Q: What does ωB97M-V//ωB97X-D3(BJ) give for the gas-phase reaction MoCp2 + Si(OH)2(OSiH3)2 → MoH(OSi(OH)(OSiH3)2)Cp2 (second reactant: a molecular model of a geminal silanol; surface modeled: silica)?
A: The κ_Eck at 100 °C for the highest TS along the path on the singlet PES is 3.1, the κ_Eck at 200 °C for the highest TS along the path on the singlet PES is 2, the κ_Eck at 300 °C for the highest TS along the path on the singlet PES is 1.6 and the κ_Eck at 400 °C for the highest TS along the path on the singlet PES is 1.4.

Q: What does ωB97M-V//ωB97X-D3(BJ) give for the reaction of Sn(CH3)2I2 with HI to form Sn(CH3)I3 and CH4 in the gas phase?
A: The Eckart-barrier tunneling enhancement factor at the highest saddle point at 100 °C is 2.9, the Eckart-barrier tunneling enhancement factor at the highest saddle point at 200 °C is 1.8, the Eckart-barrier tunneling enhancement factor at the highest saddle point at 300 °C is 1.5 and the Eckart-barrier tunneling enhancement factor at the highest saddle point at 400 °C is 1.3.

Q: What does ωB97M-V//ωB97X-D3(BJ) give for the gas-phase ligand exchange CoCl2 + Al(N(CH3)2)3 → Co(N(CH3)2)Cl + Al(N(CH3)2)2Cl?
A: The Eckart-barrier tunneling enhancement factor at the highest saddle point at 100 °C is 1, the Eckart-barrier tunneling enhancement factor at the highest saddle point at 200 °C is 1, the Eckart-barrier tunneling enhancement factor at the highest saddle point at 300 °C is 1 and the Eckart-barrier tunneling enhancement factor at the highest saddle point at 400 °C is 1.

Q: What does ωB97M-V//ωB97X-D3(BJ) give for the reaction of RuOF4 with HBr to form RuOBrF3 and HF in the gas phase?
A: The Eckart-barrier tunneling enhancement factor at the highest saddle point at 100 °C is 1.3, the Eckart-barrier tunneling enhancement factor at the highest saddle point at 200 °C is 1.2, the Eckart-barrier tunneling enhancement factor at the highest saddle point at 300 °C is 1.1 and the Eckart-barrier tunneling enhancement factor at the highest saddle point at 400 °C is 1.1.

Task: estimate the ωB97M-V//ωB97X-D3(BJ) result for the gas-phase abstraction reaction of Al(C2H5)3 with NH2 to give Al(CH3CH)(C2H5)2 and NH3.
Answer: Eckart-barrier tunneling enhancement factor at the highest saddle point at 100 °C 1, Eckart-barrier tunneling enhancement factor at the highest saddle point at 200 °C 1, Eckart-barrier tunneling enhancement factor at the highest saddle point at 300 °C 1 and Eckart-barrier tunneling enhancement factor at the highest saddle point at 400 °C 1

Task: estimate the ωB97M-V//ωB97X-D3(BJ) result for the gas-phase conversion of VCl4 to V(SiHCl2)Cl3 via silylation by SiH2Cl2 with release of HCl (remark: spin-contaminated).
Answer: Eckart-barrier tunneling enhancement factor at the highest saddle point at 100 °C 1.3, Eckart-barrier tunneling enhancement factor at the highest saddle point at 200 °C 1.2, Eckart-barrier tunneling enhancement factor at the highest saddle point at 300 °C 1.1 and Eckart-barrier tunneling enhancement factor at the highest saddle point at 400 °C 1.1

Task: estimate the ωB97M-V//ωB97X-D3(BJ) result for the gas-phase ligand exchange Rh(C2H4)2(acac) + Si2H6 → RhH(C2H4)2 + CH3C(O)CHC(CH3)OSiH2SiH3 (acac: acetylacetonate).
Answer: Eckart-barrier tunneling enhancement factor at the highest saddle point at 100 °C 1, Eckart-barrier tunneling enhancement factor at the highest saddle point at 200 °C 1, Eckart-barrier tunneling enhancement factor at the highest saddle point at 300 °C 1 and Eckart-barrier tunneling enhancement factor at the highest saddle point at 400 °C 1

Task: estimate the ωB97M-V//ωB97X-D3(BJ) result for the reaction of SiHI2CH3 with HI to form SiHI3 and CH4 in the gas phase.
Answer: Eckart-barrier tunneling enhancement factor at the highest saddle point at 100 °C 1.1, Eckart-barrier tunneling enhancement factor at the highest saddle point at 200 °C 1.1, Eckart-barrier tunneling enhancement factor at the highest saddle point at 300 °C 1 and Eckart-barrier tunneling enhancement factor at the highest saddle point at 400 °C 1

Task: estimate the ωB97M-V//ωB97X-D3(BJ) result for the gas-phase silylation Ni(EtCp)2 + SiH4 → Ni(EtCp)(SiH3) + EtCpH (EtCpH: 1-ethylcyclopentadiene).
Answer: Eckart-barrier tunneling enhancement factor at the highest saddle point at 100 °C 3.1, Eckart-barrier tunneling enhancement factor at the highest saddle point at 200 °C 2, Eckart-barrier tunneling enhancement factor at the highest saddle point at 300 °C 1.6 and Eckart-barrier tunneling enhancement factor at the highest saddle point at 400 °C 1.4

Q: What does ωB97M-V//ωB97X-D3(BJ) give for the reaction of TaBr3Cl2 with HCl to form TaBr2Cl3 and HBr in the gas phase?
A: The Eckart-barrier tunneling enhancement factor at the highest saddle point at 100 °C is 1.2, the Eckart-barrier tunneling enhancement factor at the highest saddle point at 200 °C is 1.1, the Eckart-barrier tunneling enhancement factor at the highest saddle point at 300 °C is 1.1 and the Eckart-barrier tunneling enhancement factor at the highest saddle point at 400 °C is 1.1.

Task: estimate the ωB97M-V//ωB97X-D3(BJ) result for the gas-phase oxygen transfer TaHCp2 + N2O → TaH(O)Cp2 + N2.
Answer: κ_Eck at 100 °C for the highest TS along the path on the singlet PES 1, κ_Eck at 200 °C for the highest TS along the path on the singlet PES 1, κ_Eck at 300 °C for the highest TS along the path on the singlet PES 1 and κ_Eck at 400 °C for the highest TS along the path on the singlet PES 1

Q: What does ωB97M-V//ωB97X-D3(BJ) give for gas-phase WOCl4 + HN(CH3)2 ⟶ WO(N(CH3)2)Cl3 + HCl?
A: The Eckart-barrier tunneling enhancement factor at the highest saddle point at 100 °C is 1.3, the Eckart-barrier tunneling enhancement factor at the highest saddle point at 200 °C is 1.2, the Eckart-barrier tunneling enhancement factor at the highest saddle point at 300 °C is 1.1 and the Eckart-barrier tunneling enhancement factor at the highest saddle point at 400 °C is 1.1.

Q: What does ωB97M-V//ωB97X-D3(BJ) give for the gas-phase oxidative addition Pt(CH3)2 + HF → PtH(CH3)2F?
A: The Eckart-barrier tunneling enhancement factor at the highest saddle point at 100 °C is 1.9, the Eckart-barrier tunneling enhancement factor at the highest saddle point at 200 °C is 1.5, the Eckart-barrier tunneling enhancement factor at the highest saddle point at 300 °C is 1.3 and the Eckart-barrier tunneling enhancement factor at the highest saddle point at 400 °C is 1.2.

Task: estimate the ωB97M-V//ωB97X-D3(BJ) result for the gas-phase oxidative addition Ir(MeCp) + H2S → IrH(MeCp)(SH).
Answer: Eckart tunnelling correction κ (triplet path, highest transition state, 100 °C) 1, Eckart tunnelling correction κ (triplet path, highest transition state, 200 °C) 1, Eckart tunnelling correction κ (triplet path, highest transition state, 300 °C) 1 and Eckart tunnelling correction κ (triplet path, highest transition state, 400 °C) 1

Q: What does ωB97M-V//ωB97X-D3(BJ) give for the bimolecular gas-phase insertion step GeH2 + SiH2Cl2 → GeH2ClSiH2Cl?
A: The Eckart-barrier tunneling enhancement factor at the highest saddle point at 100 °C is 1, the Eckart-barrier tunneling enhancement factor at the highest saddle point at 200 °C is 1, the Eckart-barrier tunneling enhancement factor at the highest saddle point at 300 °C is 1 and the Eckart-barrier tunneling enhancement factor at the highest saddle point at 400 °C is 1.

Q: What does ωB97M-V//ωB97X-D3(BJ) give for the gas-phase formation of MoO2(CH3)Cl and Ga(CH3)2Cl from MoO2Cl2 and Ga(CH3)3 via ligand exchange?
A: The Eckart-barrier tunneling enhancement factor at the highest saddle point at 100 °C is 1, the Eckart-barrier tunneling enhancement factor at the highest saddle point at 200 °C is 1, the Eckart-barrier tunneling enhancement factor at the highest saddle point at 300 °C is 1 and the Eckart-barrier tunneling enhancement factor at the highest saddle point at 400 °C is 1.